Simulation summary

NaBiNb2O6 (P4mm) | DFT-PBEsol | theoretical band gap: 0.00 eV
Cs3Cl2Br (P-6m2) | PBE+D3(BJ) | formation energy: -2.26 eV/atom
B2 ruthenium monosilicide, uniaxial strain ∥ [001]: -4.5%, transverse dimensions constant | RPBE (remark: without LO-TO splitting) | highest zone-center phonon frequency: 259 cm-1
Cd2SeTe (R3m), under 3 GPa | PW91 | theoretical band gap: 0.29 eV
monoclinic dirubidium molybdate, under uniaxial strain of +1.5% in the [100] direction | PBEsol0 | theoretical band gap: 6.66 eV
AlGa3P4 (P-43m), under biaxial strain of -2.4% in the (001) plane | DFT-r2SCAN | volume: 20.0 Å³/atom
GdNi4Pb2 (I4/mcm) | PBE+U | lattice constant a: 7.677 Å | lattice constant c: 8.305 Å
Al4Ga4P5As3 (Cm) | HSE06@PBE | theoretical band gap: 1.98 eV
CaCu2Ge2 (I4/mmm) | DFT-PBEsol | density of states within about 0.2 eV of the Fermi level: 0.304 states/eV per atom | Drude plasma energy (mean over directions): 6.006 eV | Drude plasma energy (in the basal plane): 5.405 eV | Drude plasma energy (along c): 7.056 eV | resistivity times mean free path, ρλ (mean over directions): 12.34 10⁻¹⁶ Ω m² | resistivity times mean free path, ρλ (in the basal plane): 14.71 10⁻¹⁶ Ω m²
Mg3SiGe2N6 (P31c) | DFT-PBEsol | theoretical band gap: 0.53 eV
ThCrSe3 (Cmcm) | SevenNet-l3i5 (machine-learned potential) | volume: 23.4 Å³/atom
TiSSe, sheet | DFT-PBE | density of states within about 0.2 eV of the Fermi level: 0.227 states/eV per atom | mean in-plane Young's modulus of the sheet: 65.46 N/m
W3Zr4MoSi8 (Pm) | MACE-MPA-0 (machine-learned potential) | shear modulus (Hill average): 78.53 GPa | Young's modulus (Hill average): 205.6 GPa | Poisson's ratio (Hill average): 0.309 | longitudinal speed of sound in a polycrystal: 5.942 km/s | transverse speed of sound in a polycrystal: 3.123 km/s | elastic Debye temperature: 413.1 K
YIn3 (Pm-3m), with the lattice vectors of YTl3 | DFT (LDA) (remark: doubtful) | mean Fermi velocity: 6.638 10⁵ m/s
Rh2O3(II)-type diindium trioxide | DFT-PBE (remark: doubtful: it includes the strain energy of another functional's geometry) | energy relative to the Ia-3 structure: 50.04 meV/atom
Sn3SiSe8 (Pmmm) | DFT-r2SCAN (remark: doubtful: it includes the strain energy of another functional's geometry) | formation energy: -0.14 eV/atom